DFT results

## CaHgF4 in P4/mmm
AK13 results
extinction coefficient at 193 nm: 0.451
long-wavelength refractive index (mean over directions): 1.587
birefringence (extraordinary less ordinary index): -0.021

## YLiO2 in R-3m
EV93 results
extinction coefficient at 193 nm: 0.720
long-wavelength refractive index (mean over directions): 1.805
birefringence (extraordinary less ordinary index): -0.220

## LiSrSb in P6_3/mmc
PBEsol results
extinction coefficient at 193 nm: 1.847